Simulation summary

ordered InSe₀.₅S₀.₅ [No. 160], isolated sheet, 1-layer by r2SCAN+D4 -> E_f -0.67 eV atom⁻¹
La₅Sn₃I [No. 193] by MACE-MPA-0 (machine-learned potential) -> E_f -0.91 eV atom⁻¹
InGaS2 [P63mc] by r2SCAN+D3(BJ) (remark: doubtful: it includes the strain energy of another functional's geometry) -> E_f -0.77 eV atom⁻¹
HfZrTi₂N₂ [No. 65] by DFT (PBEsol) -> E_f -1.40 eV atom⁻¹
BaSrRuO₄ [No. 107] by PW91 (remark: doubtful: it includes the strain energy of another functional's geometry) -> E_f -2.20 eV atom⁻¹
ordered Sn₀.₇₅Ge₀.₂₅O₂ [No. 121] by DFT (PBEsol) -> E_f -1.63 eV atom⁻¹
YScN2 [C2/m] by DFT (PBEsol) -> E_f -1.90 eV atom⁻¹
zinc-blende BP [F-43m] by r2SCAN+D3(BJ) (remark: doubtful: it includes the strain energy of another functional's geometry) -> E_f -0.52 eV atom⁻¹; vs expt.: formation enthalpy = -115.5 kJ/mol (cubic, 298 K)